rhombohedral C2 Cu3 Fe3 in R32, #155 was studied in DFT (PBEsol), where its density equals 7.928 g/cm^3, its mean nearest-neighbour distance equals 1.888 angstrom, its lattice parameter a equals 4.589 angstrom, its c-axis lattice parameter equals 13.17 angstrom and its Fe-site bond length averaged over the 2 nearest neighbours equals 1.829 angstrom.
Within r2SCAN meta-GGA, rhombohedral Nb5 W2 in R-3m, #166 is found to have a density of 11.41 g/cm^3, a mean nearest-neighbour distance of 2.768 angstrom, a lattice parameter a of 4.613 angstrom, a c-axis lattice parameter of 19.71 angstrom and an avg. 1NN shell distance (Nb site) of 2.957 angstrom.
IrGa in R-3m was studied in r2SCAN meta-GGA, where its density equals 15.15 g/cm^3, its mean nearest-neighbour distance equals 2.615 angstrom, its lattice parameter a equals 2.859 angstrom, its c-axis lattice parameter equals 12.17 angstrom and its minimum Ir–neighbor distance d_min equals 2.615 angstrom.
orthorhombic Co2 Ni1 Pd1 Ru4 in Amm2, #38 was studied in DFT (PBEsol), where its density equals 11.49 g/cm^3, its mean nearest-neighbour distance equals 2.540 angstrom, its lattice parameter a equals 4.182 angstrom, its lattice constant b equals 5.266 angstrom, its c-axis lattice parameter equals 9.018 angstrom and its Ru-site bond length averaged over the 12 nearest neighbours equals 2.601 angstrom.
cubic Co1 Nb1 Si1 in F-43m, #216 was studied in r2SCAN meta-GGA, where its density equals 6.818 g/cm^3, its mean nearest-neighbour distance equals 2.423 angstrom, its lattice parameter a equals 5.596 angstrom and its Nb-site bond length averaged over the 4 nearest neighbours equals 2.423 angstrom.
TiPtNiMg in F-43m was studied in r2SCAN meta-GGA, where its density equals 9.323 g/cm^3, its mean nearest-neighbour distance equals 2.662 angstrom, its lattice parameter a equals 6.147 angstrom and its Mg-site bond length averaged over the 12 nearest neighbours equals 2.799 angstrom.
Within r2SCAN meta-GGA, LaMoN3 in Ama2 is found to have a density of 5.650 g/cm^3, a mean nearest-neighbour distance of 1.982 angstrom, a lattice parameter a of 3.955 angstrom, a lattice constant b of 14.33 angstrom, a c-axis lattice parameter of 5.742 angstrom and a La-site bond length averaged over the 6 nearest neighbours of 2.539 angstrom.
Within r2SCAN meta-GGA, monoclinic Ir2 Ru3 Si5 in C2/m, #12 is found to have a density of 10.73 g/cm^3, a mean nearest-neighbour distance of 2.454 angstrom, a lattice parameter a of 13.20 angstrom, a lattice constant b of 4.057 angstrom, a c-axis lattice parameter of 5.097 angstrom and an angle β between the conventional lattice vectors a and c of 110.2 degrees.
Hg3AsCl2Br in Pm was studied in DFT (PBEsol), where its density equals 6.498 g/cm^3, its lattice parameter a equals 6.923 angstrom, its lattice constant b equals 4.568 angstrom, its c-axis lattice parameter equals 6.933 angstrom, its angle β between the conventional lattice vectors a and c equals 105.3 degrees and its Hg-site bond length averaged over the 4 nearest neighbours equals 2.707 angstrom.
Within r2SCAN meta-GGA, Ag8Sn in I4/mmm is found to have a density of 10.08 g/cm^3, a mean nearest-neighbour distance of 2.895 angstrom, a lattice parameter a of 8.809 angstrom, a c-axis lattice parameter of 4.166 angstrom and a Sn-site bond length averaged over the 12 nearest neighbours of 2.966 angstrom.
orthorhombic Co1 Re1 Se4 in Cmmm, #65 was studied in r2SCAN meta-GGA, where its density equals 7.911 g/cm^3, its mean nearest-neighbour distance equals 2.399 angstrom, its lattice parameter a equals 7.871 angstrom, its lattice constant b equals 7.984 angstrom, its c-axis lattice parameter equals 3.748 angstrom and its Se-site bond length averaged over the 3 nearest neighbours equals 2.426 angstrom.
cubic Ag1 B1 C4 N4 in P-43m, #215 (+0.8% uniaxial strain along [001]) was studied in HSE06 hybrid DFT, where its density equals 1.912 g/cm^3, its mean nearest-neighbour distance equals 1.306 angstrom, its minimum first-shell coordination distance d_min of C equals 1.151 angstrom, its maximum distance from C to its first-shell neighbors equals 1.151 angstrom and its average lateral strain equals -0.381 %. Experimentally, unstrained Ag1 B1 C4 N4 (cubic, P-43m) has a density of 1.964 g/cm³ (X-ray density).
orthorhombic Fe1 Pb1 Si1 in Ima2, #46 was studied in DFT (PBEsol) (remark: not the ground state), where its density equals 9.878 g/cm^3, its mean nearest-neighbour distance equals 2.548 angstrom, its lattice parameter a equals 5.119 angstrom, its lattice constant b equals 6.250 angstrom, its c-axis lattice parameter equals 6.119 angstrom and its Si-site bond length averaged over the 15 nearest neighbours equals 3.027 angstrom.
Within HSE06+D3, triclinic C18H12IN3O3 in P-1, #2 is found to have a density of 1.852 g/cm^3, a mean nearest-neighbour distance of 1.205 angstrom, a lattice parameter a of 5.579 angstrom, a lattice constant b of 7.908 angstrom, a c-axis lattice parameter of 18.58 angstrom and an avg. 1NN shell distance (I site) of 2.090 angstrom.
Within DFT (PBEsol), tetragonal Al1 Co5 Ti4 in P4/mmm, #123 is found to have a density of 6.886 g/cm^3, a mean nearest-neighbour distance of 2.513 angstrom, a lattice parameter a of 2.911 angstrom, a c-axis lattice parameter of 14.60 angstrom and a Co-site bond length averaged over the 8 nearest neighbours of 2.524 angstrom.
monoclinic Hg1 In4 Se3 in P2/c, #13 was studied in r2SCAN meta-GGA, where its density equals 7.179 g/cm^3, its mean nearest-neighbour distance equals 2.916 angstrom, its lattice parameter a equals 7.319 angstrom, its lattice constant b equals 8.434 angstrom, its c-axis lattice parameter equals 7.116 angstrom and its angle β between the conventional lattice vectors a and c equals 109.2 degrees.
cubic C4 Cr3 Nb1 in Pm-3m, #221 (-3% biaxial strain in the (001) plane) was studied in DFT (PBEsol), where its density equals 7.078 g/cm^3, its mean nearest-neighbour distance equals 2.029 angstrom, its minimum first-shell coordination distance d_min of Cr equals 2.029 angstrom, its maximum distance from Cr to its first-shell neighbors equals 2.116 angstrom and its relative change in the (001) interplanar spacing equals 1.168 %.
InAlTe2 in R3m was studied in r2SCAN meta-GGA, where its density equals 5.742 g/cm^3, its mean nearest-neighbour distance equals 2.951 angstrom, its lattice parameter a equals 4.107 angstrom, its c-axis lattice parameter equals 23.58 angstrom and its minimum In–neighbor distance d_min equals 3.323 angstrom.
Within DFT (PBEsol), PtTi in P4/mmm is found to have a density of 13.49 g/cm^3, a mean nearest-neighbour distance of 2.757 angstrom, a lattice parameter a of 2.783 angstrom, a c-axis lattice parameter of 3.864 angstrom and a minimum Pt–neighbor distance d_min of 2.757 angstrom.
Within rVV10, MoTaSeTe3 in P3m1 is found to have a density of 7.831 g/cm^3, a mean nearest-neighbour distance of 2.734 angstrom, a lattice parameter a of 3.607 angstrom, a c-axis lattice parameter of 27.80 angstrom and a Ta-site bond length averaged over the 6 nearest neighbours of 2.735 angstrom.
Within r2SCAN meta-GGA, Zn5SSe3Te in R3m is found to have a density of 6.262 g/cm^3, a mean nearest-neighbour distance of 2.628 angstrom, a lattice parameter a of 3.761 angstrom, a c-axis lattice parameter of 46.99 angstrom and a Zn-site bond length averaged over the 6 nearest neighbours of 2.681 angstrom.
Within DFT (PBEsol), monoclinic Ag1 Co3 Nb1 Ni1 in Cm, #8 (Cm order with 33% unlike pairs) is found to have a density of 9.913 g/cm^3, a mean nearest-neighbour distance of 2.467 angstrom, a lattice parameter a of 8.132 angstrom, a lattice constant b of 4.697 angstrom, a c-axis lattice parameter of 8.139 angstrom and an angle β between the conventional lattice vectors a and c of 109.9 degrees.
CsCl-type AgSc (+1% biaxial strain in the (001) plane) was studied in DFT (PBEsol), where its density equals 6.520 g/cm^3, its mean nearest-neighbour distance equals 2.935 angstrom, its minimum first-shell coordination distance d_min of Ag equals 2.935 angstrom, its maximum distance from Ag to its first-shell neighbors equals 2.935 angstrom and its relative change in the (001) interplanar spacing equals -1.433 %.
Within DFT (PBEsol), trigonal Bi1 Ga3 P1 Sb1 in P3m1, #156 is found to have a density of 5.935 g/cm^3, a mean nearest-neighbour distance of 2.521 angstrom, a lattice parameter a of 4.213 angstrom, a c-axis lattice parameter of 10.39 angstrom and a Bi-site bond length averaged over the 4 nearest neighbours of 2.681 angstrom.
tetragonal B1 Ge1 Li1 S4 in I-4, #82 (I-4 order with 78% unlike pairs) was studied in r2SCAN meta-GGA, where its density equals 2.782 g/cm^3, its mean nearest-neighbour distance equals 2.036 angstrom, its lattice parameter a equals 5.463 angstrom and its c-axis lattice parameter equals 26.23 angstrom.
Within DFT (PBEsol), rhombohedral Fe1 O3 Sc1 in R-3c, #167 is found to have a density of 5.256 g/cm^3, a mean nearest-neighbour distance of 1.922 angstrom, a lattice parameter a of 5.207 angstrom, a c-axis lattice parameter of 12.01 angstrom and a Sc-site bond length averaged over the 9 nearest neighbours of 2.387 angstrom.
monoclinic O3 Sb2 in C2/m, #12 was studied in r²SCAN+D3(BJ), where its density equals 6.362 g/cm^3, its mean nearest-neighbour distance equals 2.094 angstrom, its lattice constant b equals 3.260 angstrom, its angle β between the conventional lattice vectors a and c equals 132.8 degrees and its avg. 1NN shell distance (O site) equals 2.195 angstrom. In experiments on O3 Sb2 (phase not stated), the density is 5.5 g/cm³ (specific gravity, commercial pigment or extender grade).
orthorhombic Cl2 Cr1 O2 Tl1 in Pmm2, #25 (no spin) was studied in r²SCAN+rVV10, where its density equals 5.352 g/cm^3 and its mean nearest-neighbour distance equals 2.193 angstrom.
Within r2SCAN meta-GGA, monoclinic As3 Ga2 In3 N2 in Cm, #8 is found to have a density of 6.007 g/cm^3, a mean nearest-neighbour distance of 2.225 angstrom, a lattice parameter a of 13.03 angstrom, a lattice constant b of 3.841 angstrom, a c-axis lattice parameter of 9.440 angstrom and an angle β between the conventional lattice vectors a and c of 120.5 degrees.
tetragonal Cr2 Fe1 Ni3 in P4/mmm, #123 was studied in DFT (PBEsol), where its density equals 8.727 g/cm^3, its mean nearest-neighbour distance equals 2.417 angstrom, its lattice parameter a equals 2.417 angstrom, its c-axis lattice parameter equals 10.94 angstrom and its Cr-site bond length averaged over the 12 nearest neighbours equals 2.474 angstrom.
trigonal Ga1 N2 Sb1 in P3m1, #156 (at 3 GPa) was studied in r2SCAN meta-GGA, where its density equals 5.943 g/cm^3, its mean nearest-neighbour distance equals 2.009 angstrom and its Sb-site bond length averaged over the 4 nearest neighbours equals 2.410 angstrom.
Within DFT (PBEsol), tetragonal ordered CdS0.5Te0.5 in P4/mmm, #123 is found to have a density of 6.750 g/cm^3, a mean nearest-neighbour distance of 2.868 angstrom, a lattice parameter a of 4.056 angstrom, a c-axis lattice parameter of 5.751 angstrom and a Cd-site bond length averaged over the 6 nearest neighbours of 2.870 angstrom.